F$_{2}$I$_{4}$Rb$_{2}$U in C2/m by r²SCAN+U -> magnetisation μ$_{0M}$ 0.066 T
Ca$_{3}$In$_{3}$Pt$_{2}$ in P$\bar{6}$2m by r2SCAN meta-GGA -> mean Bader atomic volume of calcium 13.8 Å³, mean Bader atomic volume of platinum 31.0 Å³, mean Bader atomic volume of indium 30.5 Å³
Mo$_{3}$Ta in Immm by r2SCAN meta-GGA -> real part of the dielectric function at 633 nm 0.62, imaginary part of the dielectric function at 633 nm 28
Au$_{4}$GaMgZn$_{2}$ in R$\bar{3}$m by r2SCAN meta-GGA -> interband part of Im ε(ω) at a photon energy of 0.5 eV 60, interband part of Im ε(ω) at a photon energy of 0.75 eV 43, interband part of Im ε(ω) at a photon energy of 1 eV 35, interband part of Im ε(ω) at a photon energy of 1.25 eV 32, interband part of Im ε(ω) at a photon energy of 1.5 eV 29, interband part of Im ε(ω) at a photon energy of 2 eV 21
In$_{2}$MnO$_{6}$Ti in R3 by r²SCAN+U -> magnitude of e²qQ/h at the Ti site 11.2 MHz, max. NQR freq. (Ti) 2.41 MHz
PSeTe$_{2}$Y$_{4}$ in P2/m by r²SCAN+rVV10 -> elastic shear modulus 46.2 GPa, E 115 GPa, transverse contraction ratio 0.25, crystal density 5.75 g/cm^3, hydrostatic bulk modulus 75.9 GPa, universal elastic anisotropy index 1.1
Ni2Pt4Cu3 in C2/m by r2SCAN meta-GGA -> elastic stiffness C11 307 GPa, elastic stiffness C12 183 GPa, elastic stiffness C13 137 GPa, elastic stiffness C22 279 GPa, elastic stiffness C23 183 GPa, elastic stiffness C33 316 GPa
EuY3 in Imm2 by r2SCAN meta-GGA -> Eu–Y nearest-neighbor distance 3.62 angstrom, Y–Y nearest-neighbor distance 3.62 angstrom